Computed values

[r2SCAN] orthorhombic AgHgAl2SbTe3 in Pmm2: mean atomic volume = 31.5 Å3/atom
[r2SCAN] hexagonal Lu3HfPt4Sn4 in P-62m: bulk modulus B_0 = 130 GPa
[r2SCAN] pyrite-type SnN2: D_calc = 7.40 g/cc, formation energy ΔE_cp relative to the most competing phases = 358 meV per atom, cohesive energy = 3.93 eV/atom
[Boltzmann equation in r2SCAN] monoclinic Gd2Si2O7 in C2/m, temperature: 300 (remark: without scattering by spins): Tr(κ_L)/3 (r2SCAN, T = 300 K) = 6.2 W/(m K), κ_lat along the lowest-conductivity axis (T = 300 K, BTE, r²SCAN) = 4.20 W/(m K), κ_L anisotropy (max/min) at 300 K from the r²SCAN phonon BTE = 2.00